Simulation summary

cubic Ba<sub>2</sub>NiUO<sub>6</sub> (space group Fm-3m) by r²SCAN+U -> shear modulus μ 59 GPa, Young's modulus (Y) 153 GPa
orthorhombic MgSO<sub>4</sub> (space group Pnma) by r²SCAN -> clamped-ion permittivity ε<sub>∞</sub> computed with the r2SCAN functional 2.47
tetragonal Mn<sub>4</sub>RuB<sub>2</sub>P (space group I4/mcm) by r²SCAN -> D<sub>calc</sub> 7.26 g/cm³, E<sub>hull</sub> (compound itself excluded from the hull) 62 meV/atom, cohesive energy 4.80 eV per atom, electronic density of states at the Fermi level N(E<sub>F</sub>) 0.33 per eV per atom
rhombohedral Cr<sub>2</sub>RhVS<sub>6</sub> (space group R-3) by r²SCAN+rVV10 -> net magnetization 0.00 Bohr magnetons per atom
tetragonal KNiTl(CN)<sub>2</sub> (space group P4/mmm) by r²SCAN -> net magnetization 0.00 Bohr magnetons per atom
cubic TlCoF<sub>6</sub> (space group Fm-3m) by HSE06 -> computed energy gap 3.63 eV
tetragonal KB<sub>5</sub>C (space group P4mm) by r²SCAN -> mean atomic volume 10.0 A^3/atom
tetragonal BaNi<sub>2</sub>AsP (space group P4/nmm) by r²SCAN -> D<sub>calc</sub> 6.23 g/cm³, E<sub>hull</sub> (compound itself excluded from the hull) 70 meV/atom, cohesive energy 4.33 eV per atom, electronic density of states at the Fermi level N(E<sub>F</sub>) 0.69 per eV per atom